[r²SCAN] NiPd3Si4 in #6: density of states N(E) averaged over approximately EF ± 0.4 eV = 0.278 states/eV per atom
[GGA-PBEsol] ordered YP0.8Sb0.2 in #166, C(P) (site 1 of 2), 1 in 12: density of states N(E) averaged over approximately EF ± 0.4 eV = 0.200 states/eV per atom
[optPBE-vdW] LaPt4Zn2Al in R-3m: density of states N(E) averaged over approximately EF ± 0.4 eV = 0.432 states/eV per atom
[r²SCAN+SOC] NbMo5CN5 in Pm: density of states N(E) averaged over approximately EF ± 0.4 eV = 0.430 states/eV per atom
[r²SCAN+D3(BJ)-ATM] Pt4Se10Ti in #164, Ga(Pt) (site 1 of 2), 1 in 12: density of states N(E) averaged over approximately EF ± 0.4 eV = 0.237 states/eV per atom
[r²SCAN] AlAu4GaY6 in #139: density of states N(E) averaged over approximately EF ± 0.4 eV = 0.536 states/eV per atom, Voigt–Reuss–Hill shear modulus = 35.72 GPa, polycrystalline Young's modulus (Hill) = 93.68 GPa, enthalpy of mixing ΔH_mix from the P4/mmm end members Y3Au2Al and Y3Au2Ga = 3.282 meV per atom, Poisson's ratio (Voigt–Reuss–Hill average) = 0.311, polycrystalline longitudinal sound velocity = 3.921 km/s
[DFT-LDA] Mo2Re2S5Se3 in #6: density of states N(E) averaged over approximately EF ± 0.4 eV = 0.417 states/eV per atom
[r²SCAN+SOC] CuHfZn in #187, Zn(Cu)⁰, 36-atom cell: density of states N(E) averaged over approximately EF ± 0.4 eV = 0.684 states/eV per atom
[GGA-PBEsol] WC-type niobium mononitride, Mo(Nb), 12.5% Mo: density of states N(E) averaged over approximately EF ± 0.4 eV = 0.167 states/eV per atom
[MGGAC] As2Cr3Hf3P in #174: density of states N(E) averaged over approximately EF ± 0.4 eV = 0.772 states/eV per atom
[DFT-LDA] Y2Sc4Ge3O2 in I4/mmm, neutral Ge vacancy (8-fold site), 33-atom cell: density of states N(E) averaged over approximately EF ± 0.4 eV = 0.647 states/eV per atom
[r²SCAN] Al3C4Nb8Ru in #44, V(C)⁰ (site 2 of 2), 32-atom cell: density of states N(E) averaged over approximately EF ± 0.4 eV = 0.478 states/eV per atom
[AM05] Pd2PtSc in #123: density of states N(E) averaged over approximately EF ± 0.4 eV = 0.708 states/eV per atom
[AM05] Al2MnPd in #123, Mn(Pd)⁰, 32-atom cell: density of states N(E) averaged over approximately EF ± 0.4 eV = 0.607 states/eV per atom, degree of spin polarisation around EF = -29.91 %, net spin magnetization integrated over the cell = 20.39 Bohr magnetons, largest atomic spin magnetic moment = 2.683 Bohr magnetons
[rVV10] ordered Hf0.2Ti0.8S2 in #164, V(S)⁰ (site 2 of 5), 60-atom cell: density of states N(E) averaged over approximately EF ± 0.4 eV = 0.374 states/eV per atom
[r²SCAN+rVV10] C2InSSc4 in #187: density of states N(E) averaged over approximately EF ± 0.4 eV = 0.272 states/eV per atom